Computed values

hexagonal GaN, Fe_Ga defect, charge -1, spin 2, about Cs symmetry, nucleus: Ga with 4 N at 1.92 to 1.96 Å, 3.15 Å from the atom with the most spin | HSE (remark: the isotropic part lacks core polarization) | smallest-magnitude principal value of the ⁶⁹Ga hyperfine tensor: 8.59 MHz | middle principal value of A(⁶⁹Ga) by magnitude: 9.46 MHz | largest-magnitude principal value of the ⁶⁹Ga hyperfine tensor: 11.2 MHz